ZnHfSe3 (R-3) (pressure: 6 GPa) was studied in DFT (r2SCAN), where its hole mass (harmonic mean over directions) equals 0.382 m_e. Within MACE-MPA-0 (machine-learned potential), LaYAl2O6 (P-3m1) is found to have a shear modulus (Hill average) of 35.47 GPa, a Young's modulus (Hill average) of 98.53 GPa, an elastic constant C11 of 149.7 GPa, an elastic constant C12 of 137.7 GPa, an elastic constant C13 of 133.7 GPa and an elastic constant C33 of 268.9 GPa. Within DFT-PBEsol, TiMnRuAl (F-43m) (noncollinear tetrahedral spin configuration) is found to have a volume of 13.3 Å³/atom. Within DFT (r2SCAN), ZrV2C (Cmcm) is found to have a lattice constant a of 3.176 Å, a lattice constant b of 9.246 Å, a lattice constant c of 7.005 Å, a density of 6.624 g/cm³, a mean distance to the nearest neighbour of 2.281 Å and a shortest distance from C to its first shell of neighbours of 2.189 Å. Within SevenNet-l3i5 (machine-learned potential), Mn3Cu2Zn3 (Immm) is found to have a lowest optical phonon at the zone centre (negative if imaginary) of 109.0 cm⁻¹. RuFe2Al3 (P4/mmm) was studied in MVS, where its net magnetic moment equals 0.66 μB/atom. Within SCAN+rVV10, Sr8SnPbO12 (R-3) (+2% uniaxial deformation along [11-20]) is found to have a computed smallest direct gap of 2.743 eV. LiBaCa3B3N6 (R-3m) (keeping the LiBaSr3B3N6 lattice) was studied in hybrid DFT (HSE06), where its computed smallest direct gap equals 3.844 eV.